| crystal | symmetry | method | result | lab value |
|---|---|---|---|---|
| Ga3Al2 | No. 2 | r2SCAN | elastic constant (C44) 12.0 GPa; elastic constant (C55) 17.1 GPa; elastic constant (C66) 7.4 GPa; elastic constant (C14) 0.5 GPa; elastic constant (C15) 7.3 GPa; elastic constant (C16) 1.4 GPa | - |
| Tl3InBr6 | No. 84 | r2SCAN+rVV10 | nearest neighbours (In–Br) 2.68 Å; nearest neighbours (Tl–Br) 3.28 Å | - |
| Ba2ScV3O11 | No. 14 | r2SCAN+SOC | valence spin splitting 0.00 meV; valence spin splitting coefficient α 0.00 eV Å; conduction spin splitting 0.00 meV; conduction spin splitting coefficient α 0.00 eV Å | - |
| Y2MnGa6 | No. 225 | r2SCAN | colour CIELAB (L*) 79; colour CIELAB (a*) 2; colour CIELAB (b*) 0.00; colour CIELAB (C*) 2 | - |
| Mg2Pd3Sb2 | No. 160 | r2SCAN | energy of formation -0.61 eV/atom | - |
| Lu15ScO24 | No. 5 | r2SCAN | distance to the next valence band 0.00 eV | - |
| SrPd4Sn2 | No. 140 | r2SCAN | width of hyperbolic range 0.00 eV; mean interband ε2 from 800 to 2500 nm 32 | - |
| Mg3IrAg2 | Cmmm | r2SCAN | nearest neighbours (Mg–Ir) 2.69 Å; nearest neighbours (Mg–Ag) 2.74 Å | - |
| Ca3Pt2Zn9 | Immm | r2SCAN | interband ε2 (0.5 eV) 97; interband ε2 (0.75 eV) 70; interband ε2 (1 eV) 41; interband ε2 (1.25 eV) 32; interband ε2 (1.5 eV) 22; interband ε2 (2 eV) 13 | - |
| gamma-molybdenum ditelluride | - | HSE06 | calculated band gap with spin-orbit coupling 0.00 eV | MoTe2 (2H): band gap = 1.0 eV (indirect) |
| Mg2RhGa3 | No. 194 | r2SCAN | nearest neighbours (Ga–Ga) 2.59 Å; nearest neighbours (Rh–Ga) 2.59 Å; nearest neighbours (Mg–Ga) 2.97 Å | - |
| La6As2Te3Se | No. 12 | r2SCAN+rVV10 | plasma frequency 3.06 eV; rms Fermi velocity 5.10 ×10⁵ m/s; resistivity times mean free path 28.1 ×10⁻¹⁶ Ω m²; lowest plasma frequency 2.68 eV; highest plasma frequency 3.23 eV; resistivity times mean free path along best axis 25.3 ×10⁻¹⁶ Ω m² | - |